At the HISS level, an O vacancy with added Se near the interface of amorphous SiO2 on amorphous InGaZnO4 (0.8 Å into the amorphous InGaZnO4 from interface 1) (remark: one site in one model; a lower structure may be missing; not checked against measurements) shows a Se binding energy at fixed charge state q = +2 (free-atom reference, positive = bound) of 1.18 eV and an energy released on binding a free Se atom, with the Fermi level at the conduction-band minimum of amorphous InGaZnO4 of 3.32 eV.